DFT results

- clean W(110), reaction Ru(tmm)(CO)3 → C7H5O3Ru* + H* (by C-H scission; Ru(tmm)(CO)3 = tricarbonyl(trimethylenemethane)ruthenium) at a full inhibitor layer of pyridine (bound by pyridine → C5H4N* + ½ H2; 4.7 per nm²), 1.48 nm² of surface per supercell: r2SCAN+rVV10 (remark: the inhibitors move aside, over an unknown barrier) length of the reacting C–H bond in the transition-state structure 1.32 Å, length of the reacting H–W bond in the transition-state structure 2.65 Å, length of the reacting C–W bond in the transition-state structure 2.31 Å
- clean Ru(0001), reaction HfCp(NMe2)3 → C11H22HfN3* + H* (by C-H scission; HfCp(NMe2)3 = (cyclopentadienyl)tris(dimethylamido)hafnium) at a full inhibitor layer of HCOOH (bound by HCOOH → CHO2* + ½ H2; 7.6 per nm²), less one molecule per cell,, 1.57 nm² of surface per supercell: r2SCAN+rVV10 (remark: an unconfirmed saddle; the inhibitors move aside, over an unknown barrier) length of the reacting C–H bond in the transition-state structure 1.79 Å, length of the reacting H–Ru bond in the transition-state structure 1.75 Å, length of the reacting C–Ru bond in the transition-state structure 3.48 Å
- clean Co(0001), reaction Ru(EtCp)2 → C14H17Ru* + H* (by C-H scission; Ru(EtCp)2 = bis(ethylcyclopentadienyl)ruthenium) at a full inhibitor layer of acetic acid (bound by AcOH → C2H3O2* + ½ H2; 6.8 per nm²), less one molecule per cell,, 1.47 nm² of surface per supercell: r2SCAN+rVV10 length of the reacting C–H bond in the transition-state structure 1.71 Å, length of the reacting H–Co bond in the transition-state structure 1.83 Å, length of the reacting C–Co bond in the transition-state structure 2.21 Å
- clean Pt(111), reaction Hf(NMe2)4 → C8H23HfN4* + H* (by C-H scission; Hf(NMe2)4 = tetrakis(dimethylamido)hafnium) at a full inhibitor layer of trimethoxy(propyl)silane (bound by Si(nPr)(OMe)3 → SiC6H15O3* + ½ H2; 1.8 per nm²), less one molecule per cell,, 1.67 nm² of surface per supercell: r2SCAN+rVV10 length of the reacting C–H bond in the transition-state structure 1.46 Å, length of the reacting H–Pt bond in the transition-state structure 2.15 Å, length of the reacting C–Pt bond in the transition-state structure 2.88 Å